{"compound": "trigonal MnSb2O6 (manganese antimonate)", "space_group": "P321", "method": "r²SCAN+U", "11 component of the elastic stiffness tensor in Voigt notation [GPa]": 288, "12 component of the elastic stiffness tensor in Voigt notation [GPa]": 122, "13 component of the elastic stiffness tensor in Voigt notation [GPa]": 111, "33 component of the elastic stiffness tensor in Voigt notation [GPa]": 197, "44 component of the elastic stiffness tensor in Voigt notation [GPa]": 67.3, "14 component of the elastic stiffness tensor in Voigt notation [GPa]": 1.4}
{"compound": "triclinic ErPSe4", "space_group": "P-1", "method": "r²SCAN+rVV10", "first-neighbor distance r(P–Se) [Å]": 2.16, "first-neighbor distance r(Er–Se) [Å]": 2.81}
{"compound": "NiIr2Zn", "space_group": "C2/m", "method": "r²SCAN", "n(Ni 3d) per atom summed over filled states": 8.8, "mean energy of the filled nickel 3d states measured from the Fermi level [eV]": -2.06, "n(Ir 5d) per atom summed over filled states": 8.1, "mean energy of the filled iridium 5d states measured from the Fermi level [eV]": -3.30, "n(Zn 3d) per atom summed over filled states": 10, "mean energy of the filled zinc 3d states measured from the Fermi level [eV]": -7.45}
{"compound": "cubic Ru7Hf4Si6", "space_group": "Im-3m", "method": "r²SCAN", "mean atoms-in-molecules (AIM) basin volume for Hf [Å3]": 12.5, "mean atoms-in-molecules (AIM) basin volume for Ru [Å3]": 17.0, "mean atoms-in-molecules (AIM) basin volume for Si [Å3]": 14.4}
{"compound": "La3Ni2P2N3", "space_group": "I4/mmm", "method": "r²SCAN", "average interband contribution to Im(ε) in the 800–2500 nm range": 6.6}
{"compound": "monoclinic CePbRb2Se4", "space_group": "P2/m", "method": "r²SCAN+rVV10 shifted to the HSE06 gap", "refractive index at 34° from [001] at a wavelength of 589 nm": 2.56, "RI at 589 nm (vibration direction 17° from a)": 2.97, "index of refraction along b at a wavelength of 589 nm": 2.92}
{"compound": "orthorhombic MnVZr", "space_group": "Amm2", "method": "r²SCAN", "ΔEf [eV atom⁻¹]": -0.10}
{"compound": "orthorhombic FeCrB", "space_group": "Ima2", "method": "r²SCAN", "absorptive part of the interband relative permittivity at 3 eV": 18, "absorptive part of the interband relative permittivity at 5 eV": 13}
{"compound": "monoclinic HfNiNa2O4", "space_group": "P2/m", "method": "r²SCAN+U", "magnitude of ms(Ni) with SOC [μB]": 1.69}
{"compound": "Li4Sr2PbSn", "space_group": "Pmm2", "method": "r²SCAN", "n(Pb 6s) per atom summed over filled states": 1.7, "mean energy of the filled lead 6s states measured from the Fermi level [eV]": -8.37, "n(Pb 6p) per atom summed over filled states": 4.4, "mean energy of the filled lead 6p states measured from the Fermi level [eV]": -1.42, "n(Sn 5s) per atom summed over filled states": 1.6, "mean energy of the filled tin 5s states measured from the Fermi level [eV]": -6.99}
{"compound": "monoclinic Pt3PdCo", "space_group": "C2/m", "method": "r²SCAN", "remark": "metallic, and in good metals electrons carry most of the heat", "K/μ": 2.75, "P-wave velocity VP [km s⁻¹]": 4.45, "transverse speed of sound [km s⁻¹]": 2.20, "average speed of sound [km s⁻¹]": 2.47, "Debye temperature θD [K]": 301, "glass limit of κ_lat [W m-1 K-1]": 0.83}
{"compound": "Y4Sc3S8", "space_group": "C2/m", "method": "r²SCAN", "reflectivity at 450 nm [%]": 7, "reflectivity at 550 nm [%]": 15, "reflectivity at 633 nm [%]": 53, "reflectivity at 650 nm [%]": 59}
{"compound": "orthorhombic Sn6PdSr2", "space_group": "Amm2", "method": "r²SCAN", "hyperbolic window width [eV]": 0.00, "average interband contribution to Im(ε) in the 800–2500 nm range": 27}
{"compound": "orthorhombic CoScB4", "space_group": "Pbam", "method": "r²SCAN", "ρλ along the worst axis [×10⁻¹⁶ Ω m²]": 21.5}
{"compound": "Ba2Sc2O5", "space_group": "Ima2", "method": "GW (G₀W₀@r²SCAN)", "calculated min. direct gap [eV]": 4.64, "quasi-particle pole strength at the valence band top": 0.76, "quasiparticle weight at the conduction band minimum": 0.83, "calculated band-gap energy (incl. SOC) [eV]": 4.64, "calculated min. direct gap (incl. SOC) [eV]": 4.64}
{"compound": "monoclinic Np2CuLi3Se6", "space_group": "C2/m", "method": "r²SCAN", "n(Cu 3d) per atom summed over filled states": 9.8, "occupied Cu 3d band center relative to the valence band maximum [eV]": -1.23, "n(Np 6d) per atom summed over filled states": 2.3, "n(Np 5f) per atom summed over filled states": 3.9, "occupied Np 5f band center relative to the valence band maximum [eV]": -1.29, "n(Se 4p) per atom summed over filled states": 4.7}